Calculated properties

When V_{B}-C_{N} in cubic BN (charge -1, spin 1/2, about Cs symmetry, nucleus: B with 4 N at 1.52 to 1.59 Å, 1.52 Å from the atom with the most spin, mean of 2 alike, the higher in isotropic coupling's size of 2 such) is calculated with r2SCAN on HSE06 geometries (remark: in a test radical the isotropic part was over 25% off the all-electron value), the isotropic ¹¹B hyperfine coupling a is -14.8 MHz and the axial ¹¹B hyperfine coupling b (A∥ = a + 2b) is 1.79 MHz.